WMoSi4 in C2/m, (100) surface, 15.6 Å film by RPBE → work function φ 4.35 eV
hcp Pt in P63/mmc, (11-20) surface, 8.3 Å film by DFT-PBE → work function φ 5.29 eV; vs observed: Pt (fcc, Fm-3m): work function = 5.65 eV (298 K)
HfTiN (010) surface in Cmmm, film thickness 3.7 Å by r2SCAN+rVV10 → work function φ 3.82 eV
SnBi (100) surface in I-4m2, film thickness 15.5 Å by DFT (LDA) → work function φ 4.42 eV
Ba2AlSb, (010) surface slab, about 10 Å thick, orientation given in the ordered crystal's axes, with bismuth in place of the outermost antimony by DFT-PBEsol → work function φ 2.90 eV
211 MAX phase Nb2AlC (10-10) surface, film thickness 5.4 Å by DFT-r2SCAN → work function φ 4.35 eV
SrAlGe (11-20) surface in P-6m2, film thickness 8.7 Å by DFT (LDA) → work function φ 3.91 eV
TiNiGe2 (100) surface in Pmn21, film thickness 9.7 Å by DFT-r2SCAN → work function φ 4.36 eV